We ran r2SCAN on Hf$_{2}$Ta$_{5}$Co$_{6}$ [#166] and found that its electronic density of states N(E$_{F}$) with SO coupling is 0.89 per eV per atom and its cohesion energy calculated with SO coupling is 6.12 eV per atom.
We ran r2SCAN on K$_{3}$PaO$_{4}$ [#65] and found that its c-axis electron effective mass is 3.0 m_e, its effective mass of electrons along the crystallographic b axis is 16 m_e and its effective mass of electrons along the crystallographic a axis is 29 m_e.